Computed values

| Formula | Symmetry | Theory | Average volume per atom [Å³/atom] |
|---|---|---|---|
| ordered TiFeRhAl0.5Ga0.5 | No. 115 | MACE-MPA-0 (machine-learned potential) | 13.3 |